Relaxed structures from a DFT study of a recoiling F atom in AlF3; α-AlF3 structure, bonded to 2 Al, 176-atom cell at 0 K, 82° from pointing at a bonded neighbour, on a line that passes 0.9 Å from the F atom 2.8 Å ahead

They can include metastable forms, forms that only their symmetry keeps from distorting, and reference structures, such as a clean host or a free molecule. Many lattices were held, and may come from another functional. Learned potentials proposed many of the starting structures, and made any amorphous part.

A supercell after a recoil (44 Al and 132 F atoms), relaxed in r2SCAN:
176
Lattice="-7.2661 9.7886 4.1584 -4.8441 -11.1869 4.1584 2.422 4.1951 12.4751" pbc="T T T"
Al -0.044 -0.054 0.038
F -1.026 -1.161 1.077
Al -2.456 -1.426 2.123
F -4.482 4.184 3.12
F -3.878 -6.71 3.18
F -1.471 -2.507 3.178
F -3.878 -1.742 3.194
F -2.018 -0.017 3.151
F -3.884 1.714 3.216
F -1.428 2.471 3.194
Al -4.872 -2.818 4.233
Al -2.439 1.367 4.218
Al -4.874 5.547 4.217
F -3.429 5.111 5.125
F -1.003 1.012 5.215
F -5.3 -9.909 5.326
F -5.822 -7.374 5.273
F -2.927 -5.651 5.297
F -5.84 -3.914 5.296
F -3.457 -3.143 5.305
F -5.327 -1.42 5.27
F -0.498 -1.442 5.269
F -3.438 0.277 5.26
F -5.871 1.072 5.278
F -2.818 2.727 5.329
F -7.762 2.772 5.278
F -5.871 4.46 5.256
F -8.292 5.255 5.255
F -5.236 6.91 5.32
Al -4.848 -8.514 6.252
Al -7.281 -4.215 6.322
Al -2.449 -4.233 6.303
Al -4.872 -0.014 6.299
Al -0.034 -0.045 6.287
Al -7.3 4.175 6.302
Al -2.425 4.199 6.295
Al -4.827 8.338 6.344
F -2.049 5.799 6.922
F -4.275 -7.111 7.231
F -8.709 -4.532 7.349
F -8.703 -1.103 7.343
F -3.899 -1.119 7.345
F -1.486 -0.353 7.333
F -9.24 1.384 7.312
F -4.42 1.386 7.335
F 0.347 1.392 7.261
F -6.299 3.092 7.339
F -3.856 3.899 7.348
F -6.854 5.571 7.332
F -3.893 -4.552 7.42
F -6.824 -2.816 7.356
F -2.025 -2.842 7.36
F -6.29 -0.337 7.362
F -1.422 3.229 7.424
F -8.73 3.868 7.36
F -3.808 7.353 7.403
F -6.293 8.043 7.356
F -6.236 -5.225 7.482
Al -4.778 -5.847 8.243
Al -7.292 -1.42 8.387
Al -2.466 -1.423 8.375
Al 0.006 2.721 8.419
Al -9.713 2.755 8.375
Al -4.858 2.794 8.372
Al -7.306 6.964 8.371
Al -2.261 6.913 8.48
F -1.378 5.354 8.997
F -5.791 -6.755 9.348
F -3.508 -2.561 9.405
F -8.251 -2.502 9.428
F -10.702 -1.834 9.393
F -5.811 -1.795 9.414
F -1.064 -1.749 9.437
F -7.693 -0.036 9.447
F -10.684 1.603 9.36
F -1.044 1.571 9.36
F -5.853 1.706 9.427
F -3.433 2.448 9.405
F -8.284 2.451 9.429
F -5.32 4.175 9.417
F -8.314 5.864 9.406
F -3.537 6.002 9.426
F -5.844 10.063 9.432
F -3.501 -5.885 9.455
F -2.96 -0.069 9.46
F -5.93 6.646 9.451
F -0.092 3.794 9.777
Al -0.152 5.614 10.34
Al -7.278 1.382 10.474
Al -2.452 1.373 10.456
Al -4.896 5.579 10.457
Al -4.793 -2.584 10.627
F -3.901 -3.882 11.42
F -6.241 -3.094 11.428
F -3.874 -7.329 11.529
F -2.024 -5.599 11.492
F -1.483 -3.136 11.507
F -9.264 -1.394 11.481
F -11.133 0.258 11.512
F -6.266 0.298 11.51
F -1.49 0.277 11.507
F -8.715 1.066 11.509
F -3.884 1.139 11.545
F 0.94 1.054 11.465
F -6.846 2.773 11.527
F -1.998 2.781 11.473
F -8.749 4.466 11.509
F -3.901 4.485 11.493
F -6.332 5.244 11.503
F -1.497 5.3 11.506
F -4.468 6.96 11.511
F -6.33 8.694 11.526
F -3.904 9.461 11.511
F -4.285 -1.284 11.595
F 0.983 4.641 11.579
Al -0.037 -0.02 12.531
Al -2.453 4.173 12.517
Al -4.877 8.345 12.538
Al -2.473 -4.214 12.551
Al -9.7 -0.034 12.555
Al -4.863 0.083 12.627
Al -7.303 4.174 12.558
F -5.726 12.018 13.379
F -3.515 -5.283 13.511
F -3.435 7.999 13.542
F -7.751 -2.766 13.569
F -2.908 -2.788 13.555
F -5.844 -1.051 13.602
F -1.026 -1.1 13.59
F -8.278 -0.302 13.602
F -10.178 1.399 13.575
F -5.371 1.442 13.621
F -0.495 1.364 13.577
F -8.316 3.097 13.589
F -3.455 3.089 13.577
F -1.03 3.843 13.566
F -5.88 3.895 13.618
F -2.903 5.537 13.603
F -7.781 5.568 13.587
F -5.891 7.249 13.572
F -1.003 7.257 13.602
F -5.643 -3.845 13.717
F -3.434 -0.253 13.661
F -5.28 9.658 13.658
Al -7.291 -1.429 14.631
Al -2.453 -1.413 14.638
Al -2.457 6.949 14.607
Al -7.308 6.96 14.623
Al -4.85 11.118 14.603
Al -9.72 2.761 14.658
Al -4.871 2.815 14.653
F -4.48 12.574 15.576
F -4.418 -4.233 15.7
F -3.871 -1.736 15.685
F -6.84 0 15.651
F -1.984 -0.031 15.699
F -8.711 1.695 15.678
F -3.884 1.694 15.671
F -6.297 2.49 15.703
F -4.403 4.192 15.677
F -6.324 5.877 15.667
F -3.899 6.656 15.659
F -6.869 8.359 15.658
F -3.896 10.104 15.716
F -6.323 -2.438 15.758
Al -4.858 -2.856 16.704
Al -7.279 1.361 16.72
Al -4.882 5.584 16.708
F -5.823 1.053 17.74
F -5.873 4.479 17.727
F -5.226 -1.464 17.823
F -8.202 0.23 17.772
F -7.739 2.749 17.767
F -8.319 5.234 17.752
Al -7.296 4.164 18.784
F -8.687 3.852 19.855

A supercell after a recoil (44 Al and 132 F atoms), relaxed in r2SCAN:
176
Lattice="-7.2661 9.7886 4.1584 -4.8441 -11.1869 4.1584 2.422 4.1951 12.4751" pbc="T T T"
Al -0.037 -0.054 0.033
F -1.013 -1.124 1.098
Al -2.446 -1.395 2.153
F -4.446 4.192 3.087
F -3.835 -6.711 3.157
F -1.471 -2.48 3.198
F -3.881 -1.722 3.189
F -2.028 0.016 3.203
F -3.887 1.717 3.209
F -1.43 2.493 3.236
Al -4.858 -2.816 4.213
Al -4.834 5.577 4.181
Al -2.47 1.435 4.278
F -3.237 5.287 4.913
F -5.939 4.479 5.085
F -3.469 -8.171 5.191
F -5.862 -3.898 5.226
F -5.276 6.958 5.249
F -5.37 -9.871 5.253
F -5.866 -7.377 5.284
F -2.915 -5.632 5.282
F -3.436 -3.135 5.284
F -5.309 -1.429 5.264
F -0.473 -1.42 5.267
F -3.447 0.322 5.311
F -5.866 1.05 5.299
F -1.032 1.068 5.286
F -7.742 2.752 5.3
F -2.938 2.853 5.293
F -8.314 5.23 5.309
Al -4.879 -8.508 6.261
Al -7.29 -4.222 6.268
Al -2.428 -4.215 6.294
Al -4.882 -0.053 6.325
Al -0.046 -0.021 6.314
Al -7.226 4.173 6.294
Al -4.875 8.357 6.294
Al -2.777 4.3 6.435
F -4.347 4.965 6.869
F -1.208 3.272 7.038
F -4.296 -7.116 7.249
F -8.751 -4.485 7.242
F -6.195 -5.275 7.266
F -6.836 -2.852 7.346
F -9.242 1.351 7.345
F 0.416 1.367 7.345
F -6.156 3.113 7.27
F -6.877 5.588 7.322
F -6.311 8.058 7.322
F -3.879 -4.493 7.394
F -1.993 -2.838 7.366
F -3.894 -1.179 7.355
F -8.748 -1.135 7.356
F -6.327 -0.407 7.353
F -1.484 -0.347 7.359
F -8.644 3.81 7.397
F -1.989 5.629 7.372
F -3.844 7.4 7.383
F -4.486 1.24 7.452
F -3.312 3.244 7.805
Al -4.762 -5.783 8.207
Al -0.069 2.828 8.289
Al -7.313 -1.462 8.383
Al -2.456 -1.436 8.391
Al -4.848 2.716 8.446
Al -9.702 2.751 8.384
Al -7.288 6.973 8.369
Al -2.453 6.981 8.403
F -6.011 1.681 9.341
F -1.206 1.789 9.275
F -3.369 -5.889 9.351
F -3.49 -2.583 9.431
F -8.272 -2.54 9.418
F -5.825 -1.874 9.42
F -10.704 -1.751 9.39
F -1.041 -1.76 9.442
F 1.304 2.425 9.428
F -5.305 4.173 9.402
F -0.501 4.211 9.365
F -8.278 5.888 9.421
F -5.857 6.66 9.408
F -5.866 10.077 9.438
F -5.761 -6.273 9.458
F -7.717 -0.102 9.484
F -2.926 -0.091 9.49
F -8.352 2.414 9.49
F -3.416 5.917 9.459
F -3.733 2.287 9.793
Al -4.87 5.563 10.44
Al -0.036 5.566 10.439
Al -7.306 1.353 10.488
Al -2.449 1.358 10.508
Al -4.79 -2.633 10.63
F -1.376 0.292 11.441
F -3.752 -7.293 11.549
F -3.901 -3.92 11.451
F -6.244 -3.142 11.46
F -1.477 -3.119 11.504
F -9.285 -1.401 11.479
F -11.155 0.237 11.484
F -6.222 0.312 11.501
F -8.711 1.046 11.544
F -6.831 2.771 11.496
F -1.947 2.777 11.505
F -8.729 4.476 11.496
F -3.883 4.485 11.498
F 0.947 4.465 11.467
F -6.316 5.257 11.475
F -1.469 5.262 11.479
F -4.453 6.962 11.496
F -6.328 8.671 11.508
F -3.89 9.446 11.505
F -4.316 -1.34 11.622
F -3.743 1.021 11.735
Al -2.431 -4.225 12.544
Al -7.273 4.179 12.53
Al -2.443 4.169 12.528
Al -4.89 8.354 12.537
Al -9.728 -0.039 12.556
Al -0.002 -0.021 12.555
Al -4.863 0.047 12.664
F -3.433 -5.295 13.56
F -5.837 -4.48 13.584
F -7.705 -2.793 13.585
F -2.906 -2.816 13.566
F -5.87 -1.092 13.593
F -1.056 -1.092 13.551
F -8.294 -0.335 13.6
F -10.177 1.393 13.563
F -5.381 1.42 13.64
F -0.475 1.383 13.587
F -8.246 3.079 13.56
F -3.437 3.083 13.572
F -5.836 3.898 13.58
F -1.009 3.879 13.581
F -2.901 5.55 13.588
F -7.745 5.564 13.583
F -1.023 7.24 13.557
F -5.873 7.266 13.585
F -3.455 8.023 13.552
F -5.332 9.748 13.575
F -3.484 -0.321 13.74
Al -7.299 -1.413 14.647
Al -2.433 -1.431 14.647
Al -9.678 2.791 14.598
Al -4.859 2.819 14.641
Al -7.288 6.958 14.635
Al -2.465 6.959 14.612
Al -4.889 11.167 14.583
F -8.671 1.703 15.605
F -3.868 1.703 15.649
F -9.229 4.211 15.624
F -3.854 10.128 15.603
F -4.434 12.575 15.606
F -4.413 -4.241 15.657
F -6.292 -2.502 15.664
F -3.838 -1.785 15.705
F -6.826 -0.012 15.659
F -1.958 -0.034 15.687
F -6.291 2.514 15.681
F -4.393 4.191 15.677
F -6.315 5.865 15.68
F -3.893 6.649 15.665
F -6.832 8.351 15.675
F -6.273 10.842 15.685
Al -4.871 -2.856 16.706
Al -7.283 1.395 16.687
Al -4.867 5.575 16.725
F -5.296 -1.445 17.736
F -8.32 0.316 17.677
F -5.839 1.08 17.704
F -7.753 2.776 17.738
F -5.854 4.462 17.748
F -8.27 5.266 17.744
Al -7.292 4.162 18.783
F -8.744 3.865 19.81
